Computed values

## Sc6Ag5Bi (Immm)
DFT-r2SCAN results
field gradient Vzz (Bi): -4.94 ×10²¹ V/m²
field gradient's asymmetry (Bi): 0.13
quadrupole coupling size (Bi): 50.4 MHz
highest NQR line (Bi): 8.39 MHz

## Mg2Cu5Ga4 (Fmmm)
DFT-r2SCAN results
plasma frequency: 5.15 eV
rms Fermi velocity: 7.60 ×10⁵ m/s
resistivity times mean free path: 15.0 ×10⁻¹⁶ Ω m²
lowest plasma frequency: 4.54 eV
highest plasma frequency: 6.10 eV
resistivity times mean free path along best axis: 10.2 ×10⁻¹⁶ Ω m²

## MnZrO3 (R3c)
r2SCAN+U results
energy above hull: 28 meV/atom
density: 5.28 g/cm³

## Rb2Tl3InBr6 (C2/m)
r2SCAN+rVV10 results
calculated band gap: 2.49 eV

## Ti5FeRh4 (P4/mmm)
DFT-r2SCAN results
mean spins within spheres (Fe): 1.72 μB

## Sc3S4 (C2/m)
DFT-r2SCAN results
interband ε2 (0.5 eV): 21
interband ε2 (0.75 eV): 11
interband ε2 (1 eV): 5.6
interband ε2 (1.25 eV): 4.7
interband ε2 (1.5 eV): 2.8
interband ε2 (2 eV): 0.96

## MgPtAgZn (F-43m)
DFT-r2SCAN results
calculated band gap: 0.00 eV

## Rb2LaDySe4 (P2/m)
r2SCAN+rVV10 results
remark: 4f levels left out
energy above hull: 10 meV/atom
density: 5.14 g/cm³

## B2 AuCd (Pm-3m)
DFT-r2SCAN results
remark: metallic, and in good metals electrons carry most of the heat
bulk over shear modulus: 7.24
longitudinal sound speed: 3.04 km/s
transverse sound speed: 1.04 km/s
mean sound speed: 1.18 km/s
Debye temperature: 132 K
minimum lattice thermal conductivity: 0.40 W/(m K)

## ordered Cs0.375Rb0.5K0.125F (R-3m)
DFT-r2SCAN results
nearest neighbours (Rb–F): 2.81 Å
nearest neighbours (K–F): 2.82 Å
nearest neighbours (Cs–F): 2.94 Å

## ordered Cs0.5Na0.5H (P4/nmm)
DFT-r2SCAN results
nearest neighbours (Na–H): 2.25 Å
nearest neighbours (Cs–H): 3.11 Å

## Nd3CuGeS7 (P63)
r2SCAN shifted to the HSE06 gap results
refractive index at 589 nm (across c): 2.79
refractive index at 589 nm (along c): 2.68

## CuCdPu2O8 (Cmmm)
r2SCAN+U results
electrons per atom (filled shells, Pu 5f): 4.7
band centre from the valence band top (filled shells, Pu 5f): -1.95 eV
electrons per atom (filled shells, O 2p): 4.6
band centre from the valence band top (filled shells, O 2p): -2.78 eV

## CaIr6Ga12 (R-3m)
DFT-r2SCAN results
resistivity times mean free path along worst axis: 25.3 ×10⁻¹⁶ Ω m²

## Fe5Co2 (C2/m)
DFT-r2SCAN results
plasma frequency: 6.22 eV
rms Fermi velocity: 6.70 ×10⁵ m/s
resistivity times mean free path: 10.7 ×10⁻¹⁶ Ω m²
lowest plasma frequency: 6.10 eV
highest plasma frequency: 6.33 eV
resistivity times mean free path along best axis: 10.4 ×10⁻¹⁶ Ω m²

## GaAl2 (Fddd)
DFT-r2SCAN results
mean Bader basin volume (Ga): 20.2 Å³
mean Bader basin volume (Al): 14.7 Å³

## Fr2PuTe3 (C2/m)
r2SCAN+rVV10 results
energy above hull: 101 meV/atom
density: 6.55 g/cm³
formation energy with spin-orbit coupling: -1.205 eV/atom

## Pt3Ge2Si2 (C2/m)
DFT-r2SCAN results
permittivity at 633 nm (ε1): 2.1
permittivity at 633 nm (ε2): 22

## C8H16Mn3N6O16 (P-1)
r2SCAN+U+rVV10 results
mean electron effective mass: 8.40 electron masses

## Tl2CuCdF6 (I4/mmm)
DFT-HSE06 results
calculated least direct gap: 4.26 eV
calculated band gap with spin-orbit coupling: 4.25 eV

## Er3Os (Pnma)
DFT-r2SCAN results
mean Bader charge (Er): 0.99 e
mean Bader charge (Os): -2.96 e

## Sc2Mn5B4 (Fmmm)
DFT-r2SCAN results
elastic constant (C44): 124 GPa
elastic constant (C55): 70.5 GPa
elastic constant (C66): 71.5 GPa

## Y3MgCo (P-1)
DFT-r2SCAN results
volume: 26.6 Å³ per atom

## Ca2Ni2Ge (Fdd2)
DFT-r2SCAN results
volume: 19.1 Å³ per atom

## Y8BiSb5 (I-4)
r2SCAN+rVV10 results
states at Fermi level with spin-orbit coupling: 0.57 per eV per atom

## La4P3F (Cmmm)
r2SCAN+rVV10 results
states at the Fermi level per eV per atom of its element (La 5d): 0.61
states at the Fermi level per eV per atom of its element (La 4f): 0.079
states at the Fermi level per eV per atom of its element (P 3p): 0.071
states at the Fermi level per eV per atom of its element (F 2p): 0.033

## YMo2Fe2 (I4/mmm)
DFT-r2SCAN results
absorption of a small sphere in water (400 to 700 nm): 8.8 μm²/μm³
absorption of a small sphere in water (700 to 1350 nm): 4.2 μm²/μm³

## Cs2SiH4F2 (C2/m)
DFT-r2SCAN results
electrons per atom (filled shells, Cs 5p): 6.0
band centre from the valence band top (filled shells, Cs 5p): -7.92 eV
electrons per atom (filled shells, Si 3p): 2.0
band centre from the valence band top (filled shells, Si 3p): -4.06 eV
electrons per atom (filled shells, H 1s): 1.3
band centre from the valence band top (filled shells, H 1s): -2.45 eV

## HgIn4Br4 (C2/m)
r2SCAN+rVV10 results
electron density of states mass: 0.93 m_e
effective density of conduction states at 300 K: 2.2e+19 per cm³
distance to the next conduction band: 0.39 eV
hole mass: 0.81 m_e
hole density of states mass: 2.4 m_e
effective density of valence states at 300 K: 9.2e+19 per cm³

## La2Mg17 (P63/mmc)
DFT-r2SCAN results
elastic constant (C11): 81.2 GPa
elastic constant (C12): 23.2 GPa
elastic constant (C13): 15.7 GPa
elastic constant (C33): 89.3 GPa
elastic constant (C44): 29.3 GPa

## AgPtO3 (Fd-3m)
DFT-r2SCAN results
absorption of a small sphere in water (400 to 700 nm): 5.2 μm²/μm³
absorption of a small sphere in water (700 to 1350 nm): 10 μm²/μm³

## GdErH2I4 (P-6m2)
r2SCAN+rVV10 shifted to the HSE06 gap results
remark: 4f levels left out
onset of direct absorption at 1 per μm: 4.21 eV
calculated onset above band gap: 0.55 eV
onset of direct absorption at 10 per μm: 4.71 eV
direct absorption at 589 nm: 0.00 per μm
efficiency of an ideal solar cell 0.5 μm thick by direct absorption: 0.1 %